When a CaCuO8P2Sr(01-1) slab (P-1) (top layer O, then O and CuO2) is calculated with r²SCAN, the filled surface states above valence top is 0.17 eV, the empty surface states below conduction bottom is 0.66 eV and the tensile surface stress averaged over directions is 1.0 N/m.